DFT results

Task: estimate the PET-MAD-S 1.6 (machine-learned potential) result for hexagonal NaAuTe (space group P6_3/mmc, no. 194).
Answer: energy of formation -0.62 eV per atom

Task: estimate the RPA@r²SCAN result for monoclinic ordered Hf0.5Ti0.5S1.5Se0.5 (space group Cm, no. 8).
Answer: energy of formation -1.56 eV per atom

Task: estimate the rSCAN result for monoclinic MgIn2Se2Te2 (space group C2, no. 5) (remark: doubtful: it includes the strain energy of another functional's geometry).
Answer: energy of formation -0.77 eV per atom

Q: What does PET-MAD-S 1.6 (machine-learned potential) give for ZrSi4C5 (space group P3m1)?
A: The energy of formation is -0.18 eV per atom.

Task: estimate the PBEsol result for orthorhombic GeSc2S2Te2 (space group Imm2, no. 44).
Answer: energy of formation -1.04 eV per atom

Task: estimate the r2SCAN result for CuGeSbSe (space group R3m).
Answer: energy of formation -0.13 eV per atom

Q: What does PBEsol give for orthorhombic AuLiS (space group Cmcm, no. 63)?
A: The energy of formation is -0.66 eV per atom.

Q: What does HSE06 give for tetragonal FePd3Ni4 (space group I4/mmm, no. 139)?
A: The energy of formation is -0.25 eV per atom.

Task: estimate the PBEsol result for monoclinic GdIn4 (space group P2_1/m, no. 11).
Answer: energy of formation -0.35 eV per atom

Q: What does HSE06 give for monoclinic Sc4SbTe3S (space group Cm, no. 8) (remark: doubtful: it includes the strain energy of another functional's geometry)?
A: The energy of formation is -1.49 eV per atom.

Task: estimate the PBEsol+D3 result for orthorhombic CsKMgPb (space group Amm2, no. 38) (remark: doubtful: it includes the strain energy of another functional's geometry).
Answer: energy of formation -0.13 eV per atom

Q: What does PBEsol give for orthorhombic HgPb2SnS4 (space group Cmmm, no. 65)?
A: The energy of formation is -0.38 eV per atom.